DFT results

We ran HSE on CuMn₃O₄ (Fmmm) (remark: doubtful: the cell and its end members may not have kept one structure) and found that its energy of mixing from CuO and MnO in the P42/mmc structure is -74.08 meV/atom.